formula, space group, method, computed band-gap energy [eV]
diberyllium carbide, "Fm-3m, #225", r²SCAN, 1.5